Computed values

Compound; Case; Theory; Remark; Result
isolated neutral Be–W atom pair; lowest electronic state found, relative to the separate atoms; scalar-relativistic CCSD(T); "not checked against measurements; lacks spin-orbit coupling, which matters here"; "interatomic potential at 0.7 Å 158.4 eV; interatomic potential at 0.8 Å 96.02 eV; interatomic potential at 0.9 Å 58.69 eV; interatomic potential at 1 Å 36.43 eV; interatomic potential at 1.1 Å 23.10 eV; interatomic potential at 1.2 Å 15.31 eV"
single Se atom adsorbed on free-standing puckered GeSe monolayer; -; rev-vdW-DF2; -; stable charge state at midgap Fermi level 0.00 e
Si-I; platinum at a substitutional site, charge 0, atom: Si with 3 Si at 2.33 to 2.34 Å and 1 Pt at 2.35 Å, 2.3 Å from the defect; HSE06 ΔSCF on r2SCAN geometries; "such values missed their lab check; the ground state's spin is unsure; one k-point can split like atoms by about 0.3 eV; the frozen core may make Si's shifts 10 to 20% too large"; ΔEB(Si 2p) relative to the perfect crystal -0.68 eV
atomistic model 2 of the all-amorphous HfO2-on-SiO2 stack; "Hf atom (bonded to 7 O at 2.08 to 2.42 Å; 6.0 Å into the amorphous HfO2 from the interface) in a stack"; HSE; one small model of the interface; hafnium partial atomic charge (IAO scheme, ground state) 1.53 e